Computed values

Compound & Symmetry & Functional & Result \\
\hline
Lu$_2$Ir$_3$Ga & R$\bar{3}$m & PBEsol & c$_{33}$ 313.3 GPa; c$_{44}$ 52.68 GPa; direction-averaged Drude plasma frequency 4.177 eV; Drude ħω_p (ab-plane component) 3.382 eV; ω$_p$ ∥ c 5.427 eV; ⟨ρλ⟩ (orientational average) 13.19 10⁻¹⁶ Ω m² \\
ordered In$_{1.5}$Al$_{0.5}$AsBi & Fmm2 & PET-OMAD-S (machine-learned potential) & bulk modulus 45 GPa \\
LiHSe & Ama2 & PBE0 & calculated energy gap 4.47 eV \\
Zr$_3$Pt & Pm$\bar{3}$n & HSE06 & mean atomic volume 20.0 Å^3/atom \\